Calculated properties

At the r2SCAN level, a Zn atom (bonded to 4 O; 3.94 Å from the defect) at interstitial H (charge +1; as a hydroxyl; nearest metals Zn at 2.2 Å, Ga at 2.4 Å, In at 2.7 Å, Ga at 2.8 Å and In at 2.9 Å) in InGaZnO4 (amorphous) (remark: such values missed their lab check; a learned potential made the glass) shows a ⁶⁷Zn NMR quadrupolar coupling parameter C_Q of -13.1 MHz and an asymmetry parameter η of the electric field gradient tensor of 0.52.